Q: What does r²SCAN give for a neutral Ru-on-Rh antisite (site 1 of 2) in RuRh3 in I4/mmm (32-atom cell, Rh-rich)?
A: The formation enthalpy is -0.03 eV.

Q: What does r2SCAN-L give for the neutral point defect V_Zn (6-fold site) in orthorhombic NiZn2O4 in Imma (28-atom simulation cell)?
A: The near-Fermi-level density of states (DOS, window half-width ≈ 0.4 eV) is 0.434 states/eV per atom.

Task: estimate the HSE06 result for indium phosphide (InP).
Answer: calculated maximum bandgap in the neighbourhood of the Fermi energy 1.373 eV and calculated energy gap between occupied and unoccupied states 1.373 eV
When InP (F-43m) is measured, the band gap is 1.34 eV (zincblende, 300 K, direct).

Q: What does r2SCAN+D3(BJ) give for the point defect Ge_Ga (site 3 of 4) in orthorhombic Ga4TeSe3 in Pmn21 (substitution level 1/16) (remark: doubtful)?
A: The lattice constant b is 16.48 angstrom.